Simulation summary

substitutional Hf on the W site in amorphous WSi₂, mean across local environments, one per site by r²SCAN (remark: not checked against measurements; a learned potential made the glass; other atoms move most in some hops; sites were chosen for an easy hop of the host's atom) => E_m into a neighbouring V_W 0.81 eV
Si on W's site in amorphous W50Si20N30, mean over sites by r²SCAN (remark: not checked against measurements; a learned potential made the glass; some hops don't start from their lowest state; sites were chosen for an easy hop of the host's atom) => E_m into a neighbouring V_W 0.71 eV
substitutional Zr on the W site in amorphous W₃₆Si₁₄N₅₀, mean across local environments, one per site by PBEsol on r²SCAN geometries (remark: not checked against measurements; a learned potential made the glass; sites were chosen for an easy hop of the host's atom) => E_m into a neighbouring V_W 1.35 eV